DD-RSH-CAM gives the cobalt interstitial in 2H-tungsten diselenide (space group P63/mmc) (remark: a lower state may be missing; less sure for a partly filled d or f shell; this method missed its lab check) a (+2/+1) defect level above the top of the valence band of 0.50 eV, a (+2/+1) defect level below the bottom of the conduction band of 1.01 eV, a (+1/0) defect level above the top of the valence band of 1.43 eV and a (+1/0) defect level below the bottom of the conduction band of 0.08 eV.

DFT-HSE06 gives P_S in free-standing monolayer 1T-SnS2 (remark: the defect holds the carrier little better than the perfect sheet does; such values missed their lab check) a (+2/+1) defect level above the top of the valence band of 0.02 eV, a (+2/+1) defect level below the bottom of the conduction band of 2.50 eV and a (+2/+1) charge transition level relative to the vacuum level of -7.42 eV.

DFT-HSE06 gives Si on O's site in ZnInGaO4 (space group R3m) (on the 3a site with 1 Zn + 3 In neighbours at a mean 2.13 Å) (remark: a lower state may be missing; an unsure finite-size correction; the host's gap may be too narrow) a (+6/+4) defect level above the top of the valence band of 1.14 eV and a (+6/+4) defect level below the bottom of the conduction band of 1.89 eV.

HSE06 + a hydrogenic model with r2SCAN's band mass predicts that a bromine-on-oxygen substitution in magnesia (remark: the host's gap may be too narrow; this method missed its lab check) has a (+1/0) defect level above the top of the valence band of 6.49 eV and a (+1/0) defect level below the bottom of the conduction band of 0.05 eV.

r2SCAN+rVV10+SOC gives (Mn_MoV_Te) pair in suspended monolayer 2H-MoTe2 (remark: such values missed their lab check) a (-1/-2) defect level above the top of the valence band of 1.46 eV, a (-1/-2) defect level below the bottom of the conduction band of -0.43 eV and a (-1/-2) charge transition level relative to the vacuum level of -3.48 eV.

HSE06 on r2SCAN geometries gives an extra Zn atom in amorphous Al3O3N (mean over cells' lowest sites) (remark: not checked against measurements; a learned potential made the glass) a (+2/0) defect level above the top of the valence band of 3.07 eV.

DFT-HSE06 predicts that a defect pair of the hydrogen interstitial and an oxygen-site vacancy in beta-gallia (space group C2/m) (O site in a shell of 3 Ga, mean radius 1.91 Å, charge states +2 and +1 with net moments of 1 μB and 0 μB respectively, the +1 state being metastable) (remark: one charge is never the lowest (negative U); the pair isn't bound at some charges) has a (+2/+1) defect level above the top of the valence band of 2.17 eV and a (+2/+1) defect level below the bottom of the conduction band of 2.04 eV.

DFT-HSE06 predicts that interstitial Au in diamond cubic Si (space group Fd-3m) (net spin 1 μB at charge 0 and 0 μB at charge -1, in a metastable form at charge 0) (remark: one charge is never the lowest (negative U)) has a (0/-1) defect level above the top of the valence band of 0.69 eV and a (0/-1) defect level below the bottom of the conduction band of 0.45 eV.

G0W0 from r2SCAN + r2SCAN relaxation energies gives a lithium-on-tin substitution in rutile stannic oxide (space group P42/mnm) (remark: an unsure finite-size correction; the host's gap may be too narrow; the carriers probably lie mostly on the host's atoms; not converged with the cell's size; not checked against measurements) a (-2/-3) defect level above the top of the valence band of 1.84 eV.

r2SCAN with HSE06 band edges + a hydrogenic model with r2SCAN's band mass predicts that a silicon-on-indium substitution in bixbyite indium sesquioxide (space group Ia-3) (at the 8a Wyckoff position with 6 O nearest neighbours, average distance 2.18 Å) (remark: the host's gap may be too narrow; this method missed its lab check) has a (+1/0) defect level above the top of the valence band of 2.58 eV and a (+1/0) defect level below the bottom of the conduction band of 0.03 eV.

G0W0 from r2SCAN + r2SCAN relaxation energies predicts that the boron interstitial in sinoite (disilicon dinitride oxide) (remark: a lower state may be missing; a charge may not be stable; an unsure finite-size correction; the carriers may be the host's own; the host's gap may be too narrow; not converged with the cell's size; not checked against measurements) has a (-2/-3) defect level above the top of the valence band of 6.94 eV.

dielectric-dependent range-separated hybrid r2SCAN gives an adatom of H on free-standing monolayer SnO (remark: the defect holds the carrier little better than the perfect sheet does; an unsure charge correction; such values missed their lab check) a (-1/-2) defect level above the top of the valence band of 5.42 eV, a (-1/-2) defect level below the bottom of the conduction band of 0.20 eV and a (-1/-2) charge transition level relative to the vacuum level of -1.63 eV.

DFT-r2SCAN gives As on Si's site next to a vacancy of C in 4H-SiC (space group P63mc) (on the hexagonal site of Si and the quasi-cubic site of C, net spin 1 μB at charge 0 and 0 μB at charge -1) (remark: this method missed its lab check) a (0/-1) defect level above the top of the valence band of 2.03 eV and a (0/-1) defect level below the bottom of the conduction band of 0.58 eV.

HISS predicts that the rhodium interstitial in β-silicon nitride (net spin moment: 0 μB for charge -1, 1 μB for charge -2) (remark: one charge is never the lowest (negative U); this method missed its lab check) has a (-1/-2) defect level above the top of the valence band of 6.39 eV and a (-1/-2) defect level below the bottom of the conduction band of 0.23 eV.

DFT-HSE06 predicts that Ru on Zr's site in monoclinic ZrO2 (space group P21/c) (net spin 3 μB at charge +1 and 2 μB at charge 0) has a (+1/0) defect level above the top of the valence band of 1.91 eV and a (+1/0) defect level below the bottom of the conduction band of 3.38 eV.

r2SCAN+rVV10 on r2SCAN geometries predicts that an extra indium atom in a low-density model of amorphous SiO2 (most stable site in each amorphous cell, cell-averaged) (remark: not checked against measurements; the glass is a bond-switching model; inside a band) has a (+2/+1) defect level above the top of the valence band of -0.26 eV.

DFT-HSE06 predicts that a gallium-on-hafnium substitution in hafnium orthosilicate (space group I41/amd) (remark: a charge may not be stable; the host's gap may be too narrow; not checked against measurements) has a (-1/-2) defect level above the top of the valence band of 6.32 eV, a (-1/-2) defect level below the bottom of the conduction band of 0.90 eV, a (-2/-3) defect level above the top of the valence band of 6.36 eV and a (-2/-3) defect level below the bottom of the conduction band of 0.86 eV.

dielectric-dependent range-separated hybrid r2SCAN predicts that (Ta_MoV_Se) pair in suspended monolayer 2H-MoSe2 (remark: depends on the cell's size; a charge is only barely stable; such values missed their lab check) has a (+1/0) defect level above the top of the valence band of 0.00 eV, a (+1/0) defect level below the bottom of the conduction band of 2.43 eV and a (+1/0) charge transition level relative to the vacuum level of -5.98 eV.

DD-RSH-CAM predicts that a molybdenum-on-lead substitution in PZT 50/50 (space group R3m) (at the 3a Wyckoff position with 9 O nearest neighbours, average distance 2.77 Å) (remark: a lower state may be missing; less sure for a partly filled d or f shell) has a (+4/+3) defect level above the top of the valence band of 1.75 eV, a (+4/+3) defect level below the bottom of the conduction band of 2.63 eV, a (+3/+1) defect level above the top of the valence band of 2.44 eV, a (+3/+1) defect level below the bottom of the conduction band of 1.94 eV, a (+1/-1) defect level above the top of the valence band of 3.09 eV and a (+1/-1) defect level below the bottom of the conduction band of 1.29 eV.

dielectric-dependent range-separated hybrid r2SCAN predicts that S_Zr in free-standing monolayer 1T-ZrS2 (remark: an unsure charge correction; such values missed their lab check) has a (+2/0) defect level above the top of the valence band of 0.57 eV, a (+2/0) defect level below the bottom of the conduction band of 2.29 eV and a (+2/0) charge transition level relative to the vacuum level of -6.93 eV.

DD-RSH-CAM gives the chromium interstitial in aluminum nitride (remark: a lower state may be missing; less sure for a partly filled d or f shell; this method missed its lab check) a (0/-2) defect level above the top of the valence band of 5.94 eV and a (0/-2) defect level below the bottom of the conduction band of 0.46 eV.

DFT-HSE06 predicts that N_S point defect in 1L Janus MoSSe (2H), free-standing (remark: a charge is only barely stable; such values missed their lab check) has a (+1/0) defect level above the top of the valence band of 0.06 eV, a (+1/0) defect level below the bottom of the conduction band of 2.05 eV and a (+1/0) charge transition level relative to the vacuum level of -6.01 eV.

HISS gives a defect pair of the hydrogen interstitial and a nitrogen-on-oxygen substitution in baddeleyite-type hafnium dioxide (O site in a shell of 3 Hf, mean radius 2.08 Å, charge states +3 and +2 with net moments of 1 μB and 0 μB respectively, the +3 state being metastable) (remark: it has rearranged away from the named sites; one charge is never the lowest (negative U); the pair isn't bound at some charges; the host itself traps this carrier about as well; this method missed its lab check) a (+3/+2) defect level above the top of the valence band of 0.97 eV and a (+3/+2) defect level below the bottom of the conduction band of 5.61 eV.

r2SCAN+rVV10 predicts that Nb_W in free-standing monolayer WSi2N4 (remark: a carrier spreads over the cell; such values missed their lab check) has a (0/-1) defect level above the top of the valence band of 0.45 eV, a (0/-1) defect level below the bottom of the conduction band of 1.79 eV and a (0/-1) charge transition level relative to the vacuum level of -4.77 eV.